Calculated properties

r2SCAN meta-GGA gives LaZrN2 (R-3m, no. 166) a magnetic moment per atom of 0.0 μB/atom.